| Compound | Case | Theory | Remark | Result |
|---|---|---|---|---|
| CF₄ on O-precovered Mo(110) (half monolayer, threefold hollows, 2×1 periodicity) | intact molecule, surface coverage 0.89 nm^-2 | r2SCAN+rVV10 | - | adsorbate net charge from Bader analysis -0.03 e; ΔΦ_ads -0.13 eV |
| CHOH* on PhEt-covered Ru(0001) (1.3 PhEt nm⁻²) | 1.59 nm² cell, PhEt: ethylbenzene | rev-vdW-DF2 | an adsorbed state may be short-lived | q_ads (Bader) -0.47 e; work-function difference between the surface with and without the adsorbate -0.10 eV; highest harmonic vibrational frequency of the adsorbate 3484 1/cm |
| CH₂C(O)CHC(CH₂)O(ads) on Rh(111) | - | rev-vdW-DF2 | - | q_ads (Bader) -0.78 e; work-function difference between the surface with and without the adsorbate, one adsorbate per 1.01 nm² -0.39 eV; highest harmonic vibrational frequency of the adsorbate 3107 1/cm |
| CCHCH2CCCHCHC adsorbed on Ir(111) | - | rev-vdW-DF2 | - | q_ads (Bader) -0.81 e; work-function difference between the surface with and without the adsorbate, one adsorbate per 1.03 nm² -1.24 eV; highest harmonic vibrational frequency of the adsorbate 3093 1/cm |
| EtSH adsorbed on dried amorphous SiO2, with strained, exposed Si and 1.4 free OH per nm² | coverage 0.69 per nm², intact | r2SCAN+rVV10 | one small patch, and a learned potential made the glass; the surface is metastable, as it has a lower form; at best metastable, as a reacted form is lower in r2SCAN+rVV10 | adsorbate net charge from Bader analysis 0.10 e; ΔE_vac on adsorption -0.77 eV |
| adsorbed B₂H₆ on a bare monoclinic HfO₂ (1̄11) surface | intact molecule, surface coverage 0.76 nm^-2 | r2SCAN+rVV10 | at best metastable, as a reacted form is lower in r2SCAN+rVV10 | adsorbate net charge from Bader analysis 0.01 e; ΔE_vac on adsorption -0.27 eV |